Formula  Space group  System  Theory  Remark  Result
oxygen vacancy (V_O) in amorphous indium gallium oxide with In:Ga = 2:1  -  average over sites  HISS + transition-state theory with r2SCAN prefactors  a learned potential made the glass; not checked against measurements; leaves out hops that are too fast for the theory, which lowers the mean  log10 of the vacancy jump rate in Hz at 100 °C, lowest-barrier jump, charge state +2 4.1; log10 of the vacancy jump rate in Hz at 250 °C, lowest-barrier jump, charge state +2 6.6
CH2OH adsorbate on Ir(211) precovered with ethylcyclopentadienyl at an areal density of 1.6 nm⁻²  -  supercell area of 1.82 nm²  RPBE//rev-vdW-DF2  the same calculation in rev-vdW-DF2 missed its lab check on clean surfaces  reaction energy to form it from the gases CH4, H2O and H2 1.26 eV
rutile GeO2  P42/mnm  Zn on Ge's site, charge -1, spin 1/2, about D2h symmetry, nucleus: Ge with 6 O at 1.87 to 1.92 Å, 3.42 Å from the atom with the most spin, mean of 4 alike  DD-PBE0 on HSE06 geometries  the isotropic part lacks core polarization  a_iso(⁷³Ge) 4.68 MHz; ⁷³Ge anisotropic hf coupling A_aniso (A∥ = A_iso + 2A_aniso) -0.18 MHz
borophosphosilicate glass with three B and two P to 14 Si (modelled as Si28B6P4O75)  -  reaction Si-O + CH3OH → Si-OCH3 + H-O of one molecule with one Si-O bond, at one 1.64 Å bond picked for a low product, with the attacked Si bonded to 4 O, and the leaving O to 1 P and 1 Si at an angle of 137° to the bond  rev-vdW-DF2 on r2SCAN+rVV10 geometries  not checked against measurements; the glass is a bond-switching model  reactant complex energy with respect to the isolated molecule and the empty glass -0.55 eV
RhSi (rhodium monosilicide)  Pnma  neutral V_{Si} center  optB86b-vdW on r2SCAN geometries  not checked against measurements  E_form vs. elemental bulk Si 3.06 eV
a-InZnO (In:Zn = 2:1)  -  O atom (bonded to 3 In and 1 Zn; 2.51 Å from the defect) at interstitial H (charge -1; as H on metal; nearest metals Zn at 1.7 Å, In at 2.1 Å, In at 2.2 Å, In at 3.0 Å and In at 3.0 Å)  DFT (r2SCAN)  not checked against measurements; a learned potential made the glass; usually not the lowest form at this charge; without the cell's charged background, about 0.2 eV higher per unit of positive charge; with the core hole its sign may differ  initial-state O 1s core-level binding energy shift relative to the O average in the defect-free film 0.07 eV; initial-state O 1s core-level shift (CLS) from the same atom's binding energy in the pristine structure -0.24 eV
sinoite (disilicon dinitride oxide)  -  V_{Si}–V_{O} complex, lowest-energy configuration for each charge state  hybrid DFT (HSE06)  the supercell may bias an open shell's anisotropy; not checked against measurements  P_min (q = -1, EF at VBM), lowest principal value of the elastic dipole tensor Pij (P > 0 for expansion) 3.1 eV; P2 (principal elastic dipole components ordered P1 ≤ P2 ≤ P3, positive = expansive), q = -1, EF = E_VBM 3.3 eV; P_max(q = -1, EF = E_VBM), largest eigenvalue of the elastic dipole tensor (positive = expansion) 9.9 eV
hydroxylated m-HfO2(-111) with 2.3 terminal OH, 2.3 bridging OH and 2.3 H2O per nm²  -  intact adsorbed EtOH, surface coverage 0.76 nm⁻²  r2SCAN on r2SCAN+rVV10 geometries  -  ΔE_vac (adsorbate-covered minus adsorbate-free surface) -0.49 eV
oxygen vacancy (V_O) in amorphous indium zinc oxide with In:Zn = 1:2  -  sample #5, 156 atoms  HISS + transition-state theory with r2SCAN prefactors  a learned potential made the glass; not checked against measurements; corrected for the glass's own relaxation  log10 D_eff [cm²/s] (T = 200 °C, EF = CBM, trapping at q = 0) -18.4; log10 D_eff [cm²/s] (T = 400 °C, EF = CBM, trapping at q = 0) -12.8
gas-phase adduct of GeCl4 with HN(CH3)2 preceding protonolysis to GeCl3N(CH3)2 and HCl  -  spin multiplicity 1  ωB97M-V//ωB97X-D3(BJ)  not checked against measurements  enthalpy at 298 K with respect to the infinitely separated reactants -36.2 kJ mol⁻¹
a-InGaO (In:Ga = 1:2)  -  O atom (bonded to 3 Ga; 2.72 Å from the defect) at interstitial H (charge -1; as H on metal; nearest metals Ga at 1.7 Å, In at 1.9 Å, Ga at 3.1 Å, Ga at 3.2 Å and In at 3.2 Å)  LAK on r2SCAN geometries  such values missed their lab check; a learned potential made the glass; usually not the lowest form at this charge; includes a lasting rearrangement of the glass  ¹⁷O C_Q 5.07 MHz
gaseous InBr3(SMe2)  -  name: tribromo(dimethyl sulfide)indium  G0W0@ωB97X-D3(BJ)//ωB97X-D3(BJ)  not checked against measurements  negative of the energy of occupied level 14 relative to vacuum, counted from the highest, degenerate levels grouped 23.6 eV; negative of the energy of occupied level 15 relative to vacuum, counted from the highest, degenerate levels grouped 24.1 eV; negative of the energy of occupied level 16 relative to vacuum, counted from the highest, degenerate levels grouped 25.2 eV; negative of the energy of occupied level 17 relative to vacuum, counted from the highest, degenerate levels grouped 25.3 eV; negative of the energy of occupied level 18 relative to vacuum, counted from the highest, degenerate levels grouped 26.7 eV